DFT results

CdHgZn2TeSe3 (#8) by PBE0 -> atomic volume 27.4 Å³ per atom